crystal & symmetry & case & method & remark & result \\
\hline
tetragonal La$_{3}$Si$_{2}$ & P4/mbm & point defect Bi$_{\mathrm{Si}}$, 1 of 12 replaced & PET-OMat-S (machine-learned potential) & - & energy of substitution -0.1 eV \\
MoO$_{3}$-II & - & 2D slab, 1-layer-thick film & rev-vdW-DF2 & - & ΔE$_{f}$ -2.1 eV atom⁻¹ \\
tetragonal CdAlInTe$_{4}$ & I-4 & - & PET-OMat-S+D3(BJ) (machine-learned potential) & - & ΔE$_{f}$ -0.4 eV atom⁻¹ \\
tetragonal ordered Cd$_{0.25}$Hg$_{0.75}$Se & P-42m & point defect Mg$_{\mathrm{Hg}}$ (site 2 of 2), (001)-oriented, in-plane biaxial strain of -0.5%, 1 of 12 sites doped & DFT (PBEsol) & doubtful & energy of substitution -2.0 eV \\